First-principles data

At the r2SCAN level, Ba2Ni4CuSi4 (space group C2/m) shows a theoretical band gap of 0.00 eV. At the r2SCAN + SOC level, tetragonal Rb2ZnGeSe4 (space group I-42m) shows a spin splitting ΔE_VB of 0.00 meV and a spin-splitting energy ΔE (CB) of 0.00 meV.